Compound	Space group	System	Method	Remark	Result
monoclinic wolframite scandium orthoniobate	-	biaxial ε_∥ = +1%, (001) plane	r²SCAN	-	strain energy 2.154 meV/atom; average of the two in-plane principal stresses (tension taken as positive) 2.928 GPa
NiAs-type CuSn	#194	-	LDA	-	N(E) within ~0.2 eV of E_F 0.320 states/eV per atom; average v_F 11.71 10⁵ m/s
AgCdCuSSe3Sn	#1	-	HSE	-	electron band mass 0.10 mₑ
S6Se2Sn3Zr	#166	-	GGA-PBEsol	-	volume per atom 24 Å3/atom
Pb6S3Se2Te	#12	-	r²SCAN	doubtful	electron band mass 0.17 mₑ
CsF6KPb	#156	-	TPSS	doubtful: it includes the strain energy of another functional's geometry	E_f -2.4 eV atom⁻¹
CsILi2Te	#107	-	LDA	-	electron band mass 0.41 mₑ
vanadium tetraphosphide	#15	biaxial ε_∥ = -1.6%, (100) plane	PET-OMat-S (machine-learned potential)	-	volume per atom 15 Å3/atom
Al3PtRhRu	#38	-	PET-OMAD-S (machine-learned potential)	without LO-TO splitting	highest-frequency Γ mode without LO–TO splitting 343 cm⁻¹
C5Ti6	#12	-	HSE	-	N(E) within ~0.4 eV of E_F 0.219 states/eV per atom
As3In6P2Sb	#115	-	HISS	-	theoretical lowest direct band-gap energy E_dir 0.841 eV; hole effective mass (harmonic mean over directions) 0.143 mₑ
Hf4Si4TaW3	#121	-	HISS	-	volume per atom 17 Å3/atom